Calculated properties

Within RPBE//r2SCAN+rVV10, the reaction HF(g) → HF(surface, split or whole) on diamond(111), with one H on each top C atom, after adsorbing 6.8 HF per nm² (0.88 nm² supercell) (remark: r2SCAN+rVV10 missed its lab check on metals; a rebuilt layer, which a real surface needn't reach) is found to have a mean reaction energy (from zero up to this coverage) of 0.30 eV and a mean reaction energy (from 4.6 per nm² up to this coverage) of -0.25 eV. Within optB86b-vdW on r2SCAN geometries, iron incorporated on the titanium sublattice (Fe(Ti)) in dititanium nitride (Ti2N) [P42/mnm] (chemical potentials bounded by the elemental phases or spontaneous vacancy formation, competing compounds not considered) (remark: not checked against measurements) is found to have a solution energy (Ti-rich, Fe from bulk Fe) of 2.14 eV and a solution energy (N-rich, Fe from bulk Fe) of -0.03 eV. Within HSE, a carbon–hydrogen defect pair (C(O)–H(i)) in hafnium oxide (HfO2) [Pca21] (charge 0, spin 1/2, on the O site with 3 Hf at a mean 2.10 Å, about C1 symmetry, nucleus: Hf with 6 O at 2.07 to 2.22 Å, 1 C at 2.14 Å and 1 H at 2.55 Å, 2.14 Å from the atom with the most spin) (remark: this charge is never the stable one; the electron may be partly the host's own; the isotropic part lacks core polarization) is found to have a principal ¹⁷⁷Hf hyperfine value (smallest in size) of -23.9 MHz, a principal ¹⁷⁷Hf hyperfine value (middle in size) of -27.0 MHz and a principal ¹⁷⁷Hf hyperfine value (largest in size) of -27.7 MHz. Within PBEsol on HSE06 geometries, a copper–vacancy defect pair (Cu(Zn)–V(O)) in zinc oxide (ZnO) (charge 0, spin 1/2, about Cs symmetry, nucleus: O with 1 Cu at 1.91 Å and 3 Zn at 2.00 Å, 1.91 Å from the atom with the most spin) (remark: this charge is never the stable one; not a gapped ground state in this method) is found to have an isotropic ¹⁷O hyperfine coupling a of -19.8 MHz, an axial ¹⁷O hyperfine coupling b (A∥ = a + 2b) of -13.3 MHz, a quadrupole coupling eQVzz/h of ¹⁷O of -1.54 MHz and a net spin on the atom (in its Voronoi cell) of 0.095 electrons. Within r2SCAN-D4/SMD//B3LYP-D4, aqueous Si–N bond cleavage in Si(NHSiH3)(NH2)2-NHSiH3 (Si3N4 cluster model) by H2O with the assistance of NH3 (3 additional explicit H₂O, etchant at 1 mol L⁻¹, associative reaction path) (remark: this method missed its lab check; in ωB97M-V/SMD it lies below a neighboring minimum, so is no barrier from that side) is found to have a Gibbs energy of the second transition state relative to the separated reactants (2 H transfers, 25 °C) of 43.7 kJ/mol and a Gibbs energy of the fourth transition state relative to the separated reactants (Si-N breaks, 25 °C) of 27.0 kJ/mol. Within PBE0-D3(BJ) on r2SCAN+rVV10 geometries, the reaction Si-O + H2S → Si-SH + H-O of one molecule with one Si-O bond in Si22C22O33H66 supercell representing low-k OSG (SiCOH) with one terminal methyl per Si (one site picked for a low-lying TS, d(Si–O) = 1.63 Å, ∠Si–O–Si = 132°, attacked Si bound to 3 O + 1 C, leaving O to 2 Si) (remark: not checked against measurements; the glass is a bond-switching model) is found to have an energy of the molecule beside the bond before it reacts (relative to the free gas and the empty glass) of -0.42 eV. Within r2SCAN on r2SCAN+rVV10 geometries, a substrate-free Hf0.5Zr0.5O2 film with a thickness of 6 cation layers, cut parallel to the (100) plane of the polar Pca21 crystal (polar along c, Hf and Zr alternating plane by plane, 1×2 supercell, clean, 1 Zn replacing Hf and 1 missing O per 51 Å² cell, dopants placed in the surface cation layer of the face that had the lower vacuum level prior to doping) (remark: the same calculation in r2SCAN+rVV10 missed its lab check; the doped film is only metastable with the dopants in the middle; includes a rearrangement of a face with the dopants in the middle) is found to have a segregation energy from the film's middle (negative if favorable) of -1.539 eV per Zn. Within G0W0@ωB97X-D3(BJ)//ωB97X-D3(BJ), gaseous GeO(OH)2 (name: dihydroxooxogermanium) (remark: not checked against measurements) is found to have a binding energy of occupied level 8 (counted from the highest, with levels of like energy grouped) of 20.1 eV, a binding energy of occupied level 9 (counted from the highest, with levels of like energy grouped) of 28.2 eV and a binding energy of occupied level 10 (counted from the highest, with levels of like energy grouped) of 32.3 eV. A hafnium–copper defect pair (Hf(Si)–Cu(i)) in alpha-quartz silica (net charge +1 e) was studied in r²SCAN, where its Bader charge of Si (mean over 2 atoms 3.8 Å from the defect's centre) equals 3.25 e, its Bader charge of Si (mean over 3 atoms 4.1 Å from the defect's centre) equals 3.26 e and its Bader charge of O (one atom 5.2 Å from the defect's centre) equals -1.62 e. Interstitial molybdenum (Mo(i)) in zircon-type ZrSiO4 (μi = μi(pure element) for every species) was studied in r2SCAN with HSE06 band edges (remark: a lower state may be missing; not checked against measurements), where its formation energy with Fermi level in mid gap equals 4.69 eV and its most stable charge with Fermi level in mid gap equals 2 e. a 6-atom Mo cluster on the bare m-ZrO2(-111) surface (adsorption only, no surface reaction) was studied in HSE06+D3(BJ)//r2SCAN+rVV10 (remark: the same calculation in r2SCAN+rVV10 missed its lab check), where its energy of the heaped or upright form less the flat-lying form equals -0.88 eV. Within r²SCAN, a fluorine–silicon defect pair (F(O)–Si(Hf)) in hafnium silicate (HfSiO4) [I41/amd] (net charge -1 e) (remark: such values missed their lab check, which had only other elements) is found to have an initial-state Hf 4f binding-energy shift from the perfect crystal (one atom 3.0 Å from the defect's centre) of -0.23 eV and an initial-state Hf 4f binding-energy shift from the perfect crystal (one atom 3.7 Å from the defect's centre) of -0.80 eV. Within rev-vdW-DF2, Cl adatom on mixed-terminated (Ru/Si) CsCl-type RuSi(110) in the presence of 14.4 adsorbed F per nm² (supercell area of 0.97 nm²) (remark: this method missed its lab check on clean surfaces; the surface itself rearranges; the layer rearranges into a lower form than its reference; an adsorbed state may be short-lived; the layer has a lower arrangement that the search missed; the search may have missed a lower arrangement of the layer; may include a further rebuilding of the surface; the layer is metastable) is found to have an adsorption energy (negative if bound) of -2.15 eV. Hf0.5Zr0.5O2 + 3.12 at.% Ba (cation basis), orthorhombic Pbca, antipolar, with 1.56% of O sites empty to balance the dopant charge (polar-phase (001) in-plane lattice, ε∥ = +2%, this phase in its lowest-energy epitaxial orientation, single quasirandom Zr16Hf15BaO63 supercell) was studied in r2SCAN+rVV10, where its mean Bader charge of Ba equals 1.55 e, its mean Bader charge of Hf equals 2.73 e, its mean Bader charge of Zr equals 2.68 e and its mean Bader charge of O equals -1.35 e. HfO2 (orthorhombic, Pca21, polar) with 1.56% of the anions replaced by Se (supercell of Hf32O63Se, σij = 0 for all components) was studied in r2SCAN+rVV10, where its effective coordination number of Hf equals 6.7, its mean bond length of Hf equals 2.137 Å, its effective coordination number of O equals 3.4, its mean bond length of O equals 2.135 Å, its effective coordination number of Se equals 3.4 and its mean bond length of Se equals 2.505 Å. The recoil ejection of ZnF from the surface of initially bare amorphous InGaZnO4, then modified (O replaced by 2 F: 7.7 per nm²) (kick along the outward normal to the group ZnF as a whole with ligands that it shared with its neighbours, which has 1 Zn-O, 3 Zn-F and 1 F-Ga bonds to the surface and whose Zn lies 1.01 Å below the highest atom, 1.16 nm² cell at 0 K, one trajectory after a recoil of 7.113 eV, the departing fragment being the kicked atoms with any ligands that hung on them, less any that have broken away) was studied in r2SCAN molecular dynamics (remark: may be off, as the trajectory didn't conserve energy well; a learned potential made the glass), where its kinetic energy of the departing fragment along the normal (at 14.32 fs) equals 6.12 eV, its kinetic energy of the departing fragment along the normal (at 28.79 fs) equals 4.79 eV, its kinetic energy of the departing fragment along the normal (at 44.3 fs) equals 3.60 eV, its kinetic energy of the departing fragment along the normal (at 61.71 fs) equals 2.49 eV, its kinetic energy of the departing fragment along the normal (at 85.71 fs) equals 1.78 eV and its kinetic energy of the departing fragment along the normal (at 112.61 fs) equals 1.17 eV.